DFT results

optB88-vdW//rev-vdW-DF2 run on Al(CH3)F on the Al/Ru-terminated (110) surface of RuAl (remark: the same calculation in rev-vdW-DF2 missed its lab check; some starts fell apart, so it may be short-lived) finished: ΔEf [Al(s), CH4(g), HF(g), H2(g) reference] = -2.45 eV
optB88-vdW//rev-vdW-DF2 run on NH2 on Cp-precovered Ir(111) (1.2 Cp/nm²), cell cross-section 1.61 nm^2 (remark: the same calculation in rev-vdW-DF2 missed its lab check on clean surfaces) finished: E_f (vs. NH3(g), H2(g)) = -0.30 eV
optB88-vdW//rev-vdW-DF2 run on CHCN* on Al/Cu-terminated θ-CuAl2(101) (remark: the same calculation in rev-vdW-DF2 missed its lab check) finished: formation energy relative to CH4(g), NH3(g) and H2(g) = 2.88 eV
rev-vdW-DF2 run on Ni(CO)2 adsorbed on the Al-terminated Ni2Al3(10-11) surface (remark: this method missed its lab check) finished: ΔEf [Ni(s), CH4(g), H2O(g), H2(g) reference] = 1.87 eV
rev-vdW-DF2 run on Ru(PF3) adsorbate on RuSi(110) in the CsCl structure, terminated by both Ru and Si, carrying 6.2 preadsorbed P per nm², cell cross-section 0.97 nm^2 (remark: this method missed its lab check on clean surfaces) finished: ΔEf [Ru(s), HF(g), PH3(g), H2(g) reference] = -2.30 eV, ΔE_ads relative to the clean surface (positive = weaker adsorption) = -1.09 eV
RPBE//rev-vdW-DF2 run on WCl* on Si-terminated tetragonal WSi2(112) precovered with 12.1 Si*/nm², cell cross-section 1.24 nm^2 (remark: the same calculation in rev-vdW-DF2 missed its lab check on clean surfaces) finished: reaction energy of formation from solid tungsten, gaseous HCl and gaseous H2 = -0.23 eV, ΔE_ads relative to the clean surface (positive = weaker adsorption) = 0.75 eV
RPBE//rev-vdW-DF2 run on SiH3SiHSiH3 adsorbed on a silicon-terminated TaSi2(10-12) slab precovered with 7.9 bromine atoms per nm², cell cross-section 1.53 nm^2 (remark: the same calculation in rev-vdW-DF2 missed its lab check on clean surfaces; the surface itself rearranges; an adsorbed state may be short-lived; the layer has a lower arrangement that the search missed; may include a further rebuilding of the surface) finished: E_f (vs. SiH4(g), H2(g)) = 1.99 eV
rev-vdW-DF2 run on BF adsorbed on Rh(100) (remark: this method missed its lab check) finished: formation energy relative to BH3(g), HF(g) and H2(g) = -3.41 eV
rev-vdW-DF2 run on H/Al3Ti(110) (adatom, Al-terminated surface, preadsorbed C at 10.7 nm⁻²), cell cross-section 1.4 nm^2 (remark: this method missed its lab check on clean surfaces; the surface itself rearranges; the layer rearranges into a lower form than its reference; the layer has a lower arrangement that the search missed; may include a further rebuilding of the surface) finished: formation energy referenced to gas-phase H2 = -0.66 eV, ΔE_ads relative to the clean surface (positive = weaker adsorption) = -0.51 eV
rev-vdW-DF2 run on adsorbed CH2OH on a molybdenum (321) surface already covered with 1.2 ethylbenzene molecules per square nanometer, 1.67 nm² cell, PhEt: ethylbenzene (remark: this method missed its lab check on clean surfaces) finished: formation energy relative to CH4(g), H2O(g) and H2(g) = 0.37 eV
rev-vdW-DF2 run on CH3CC adsorbed on Al-terminated D023-ZrAl3(110) (remark: this method missed its lab check) finished: E_f (vs. CH4(g), H2(g)) = 3.51 eV
optB88-vdW//rev-vdW-DF2 run on Ni(CH2CHCH2)Cp adsorbed on Ni-terminated δ-Ni2Si(100) (axes b < a < c) precovered with 4.8 I per nm², cell cross-section 1.05 nm^2 (remark: the same calculation in rev-vdW-DF2 missed its lab check on clean surfaces) finished: formation energy from gas-phase (allyl)(cyclopentadienyl)nickel = -1.05 eV